Compound & Theory & Remark & Result \\
\hline
Al(CH3)3I adsorbed on Al/Sc-terminated Al3Sc(111) & rev-vdW-DF2 & an adsorbate has partly split & minimum adsorbate–surface C–Sc distance 2.78 angstrom; minimum adsorbate–surface I–Sc distance 2.97 angstrom; minimum adsorbate–surface I–Al distance 3.10 angstrom; longest intra-adsorbate Al-C bond length 2.01 angstrom; aluminum–iodine bond length in the adsorbate 3.10 angstrom \\
Cp adsorbed on Sc/Si-terminated ScSi(010) (axes c < a < b) & rev-vdW-DF2 & - & minimum adsorbate–surface C–Sc distance 2.51 angstrom; internal C-C bond length of the adsorbate 1.42 angstrom \\